DFT results

LAK on r2SCAN geometries predicts that a Zn atom (neighbours O at 1.91, 1.98 and 2.05 Å; nearest metal In at 3.00 Å; 2.16 Å from the defect) at an O vacancy holding one H (charge 0; as H on metal; the missing O was bonded to 1 In and 2 Zn; nearest metals In at 1.6 Å, Zn at 2.2 Å, Zn at 2.4 Å, Zn at 3.1 Å and Ga at 3.4 Å) in amorphous indium gallium zinc oxide with an atomic ratio of In:Ga:Zn = 1:1:2 (remark: a learned potential made the glass; it may ionize in a larger cell; this form is never the stable one in HSE06) has a s-orbital spin population in the atom's PAW sphere of 0.019 electrons, an atomic p spin population (PAW sphere) of 0.021 electrons and a d spin density integrated over the atom's PAW sphere of 0.012 electrons.

r²SCAN predicts that a Ga atom (bonded to 4 O; 2.41 Å from the defect) at interstitial H (charge -1; as a hydroxyl; nearest metals Ga at 2.4 Å, Ga at 2.5 Å, Zn at 2.6 Å, Zn at 2.7 Å and In at 2.8 Å) in amorphous indium gallium zinc oxide with an atomic ratio of In:Ga:Zn = 1:3:2 (remark: such values missed their lab check; a learned potential made the glass; metals trap two of the electrons, and in HSE06 such forms are almost never as stable as charge +1) has a ⁷¹Ga quadrupole coupling constant (C_Q) of -5.5 MHz and an EFG asymmetry parameter η of 0.20.

HSE06 on r2SCAN geometries gives an O atom (bonded to 1 In and 3 Zn; 3.33 Å from the defect) at an O vacancy holding one H (charge +1; as H on metal; the missing O was bonded to 3 In and 1 Zn; nearest metals Zn at 2.1 Å, In at 2.1 Å, In at 2.6 Å, In at 3.1 Å and In at 3.2 Å) in amorphous InZnO_x (In/Zn = 1/2) (remark: such values missed their lab check; a learned potential made the glass) a ¹⁷O quadrupole coupling constant (C_Q) of -2.34 MHz.

transition-state theory on rev-vdW-DF2//r2SCAN+rVV10 predicts that MoCl5 adsorbed on a full inhibitor layer of butanethiol (bound by BuSH → C4H9* + S* + ½ H2; 2.7 per nm²), less one molecule per cell, on W(110) (clean surface) (1.48 nm² surface unit cell, gas-phase pressure of 10 Pa) (remark: not checked against measurements; with estimated vibrations) has a log10 of the equilibrium fractional coverage of the molecular (non-dissociated) precursor state at 400 °C, ignoring its reactions of 0.0.

r2SCAN+rVV10 gives ZrO2 + 12.5 at.% Bi (cation basis), orthorhombic Pbca, antipolar, with 3.12% of O sites empty to balance the dopant charge (no applied stress, one SQS realization with cell contents Zr28Bi4O62) (remark: not checked against measurements) a shortest edge length of the pseudo-cubic unit cell of 5.084 Å, an intermediate pseudocubic lattice constant of 5.155 Å and a longest pseudocubic axis of 5.298 Å.

DD-r2SCAN gives a vacancy on the N sublattice (VN) in w-aluminum nitride (net magnetization 0 μB (q = +3), 1 μB (q = +2)) a configuration coordinate displacement ΔQ for the +3/+2 transition of 2.41 amu^½ Å and a largest single-atom relaxation between charge states +3 and +2 of 0.24 Å.

r2SCAN+rVV10 gives the reaction Hf(NMe2)4 → Hf(NMe2)3* + NMe2* (dissociative adsorption) on ruthenium (0001) surface with a quarter monolayer of oxygen adsorbed at hcp sites in a (2×2) pattern (lateral cell area of 1.01 nm²) a zero-point correction to E_ads before reaction of 0.02 eV and a zero-point vibrational energy (ZPVE) correction to the reaction energy of the product relative to the separated reactants of 0.00 eV.

ωB97M-V/C-PCM//B3LYP-D4 predicts that the aqueous cleavage of the Sn-O bond of Sn(CH3)(OH)2-OSn(OH)2CH3 (a cluster model of a tin-oxo resist) by oxalic acid (3 further explicit waters, etchant at 1 mol/L, a path on which the metal first binds the new group) (remark: this method missed its lab check; the metal has fewer neighbors than in many solids, so may react far more easily than its film; the metal may hold too few waters; ωB97M-V's barriers on metals are below measured ones; forms with a further bridge, which can be much lower, were left out) has a Gibbs free energy of activation ΔG‡ at 25 °C for the greatest climb from the reactants or any previously reached minimum of 34.9 kJ/mol and a log10 of the reaction rate per bond in 1/s from the Eyring equation at 25 °C with 1 M etchant of 6.7.

rev-vdW-DF2 with HSE06 band edges predicts that Ta at the Nb position (TaNb) in trigonal lithium niobate (using elemental reference phases for the atomic chemical potentials) (remark: not checked against measurements) has a formation energy for EF in the middle of the band gap of -0.65 eV and a lowest-formation-energy charge state at midgap of 0.00 e.

r2SCAN+rVV10 gives wurtzite GaN alloyed with Zn and Si at 25% and 25% of the cation sites, respectively (zero pressure, one Ga24Zn12Si12N48 SQS, single-domain state) (remark: this method missed its lab check) a piezoelectric strain coefficient d33 of 2.7 pm/V, a piezoelectric strain coefficient d31 of -1.4 pm/V, a piezoelectric strain coefficient d15 of -3.0 pm/V and a thin-film piezoelectric coefficient d33,f along c, substrate-clamped of 1.98 pm/V.

scalar-relativistic MP2 predicts that an isolated neutral F–Ni atom pair (lowest electronic state found, relative to the separated-atom limit) (remark: not checked against measurements) has an interatomic potential at 0.9 Å of 49.97 eV, an interatomic potential at 1 Å of 28.00 eV, an interatomic potential at 1.1 Å of 14.64 eV, an interatomic potential at 1.2 Å of 5.770 eV, an interatomic potential at 1.3 Å of 0.534 eV and an interatomic potential at 1.4 Å of -2.427 eV.

PBEsol + Boltzmann transport with a constant mean free path predicts that tetragonal ZrCuSiP in P4/nmm (r2SCAN lattice parameters and atomic positions) (remark: not checked against measurements) has a relative resistivity change in a transverse magnetic field (orbital effect, averaged over three axes, B times mean free path of 100 T nm) of 2.5 %, a relative resistivity change in a transverse magnetic field (orbital effect, averaged over three axes, B times mean free path of 1000 T nm) of 95 %, a longitudinal orbital magnetoresistance Δρ/ρ at Bℓ = 100 T nm, averaged over three axes of 1.6 % and a longitudinal orbital magnetoresistance Δρ/ρ at Bℓ = 1000 T nm, averaged over three axes of 58 %.

ωB97X-D3(BJ) predicts that gaseous ReO3F⁻ (doublet, anion of: fluorotrioxorhenium) has a zero-point energy of 0.291 eV, a lowest harmonic vibrational frequency of 166 cm⁻¹ and a highest harmonic vibrational frequency of 1009 cm⁻¹.

PBEsol predicts that Hf-substituted anatase TiO2 (3 Hf on Ti sites per 8 formula units) (single SQS, zero stress, space group P2, ideal anatase axes with a ≤ b) (remark: the same calculation in PBEsol on the r2SCAN+rVV10 structure missed its lab check) has an optical dielectric constant along the a axis of 5.72, an ε∞ along b of 5.72 and an electronic (ion-clamped) permittivity along c of 5.28.

LDA gives P42/nmc-phase HfO2 whose cation sites are 6.25% Fe and whose O sites are 1.56% vacant, the vacancies compensating the dopant (no applied stress, one SQS realization with cell contents Hf30Fe2O63) (remark: the same calculation in r2SCAN+rVV10 missed its lab check; the tetragonal cell is distorted, and is tetragonal only on average) an εr^S (static, mean) of 31.9, a smallest principal component of the clamped static dielectric tensor of 20.4, a median principal value of the static relative permittivity tensor, constant strain of 29.5 and a largest eigenvalue of the static dielectric tensor at fixed strain of 45.7.

ωB97M-V//ωB97X-D3(BJ) predicts that the gas-phase dissociation GeCl2(C2H4)⁻ → GeCl(C2H4)⁻ + Cl (remark: not checked against measurements) has a dissociation energy at 0 K of 3.08 eV.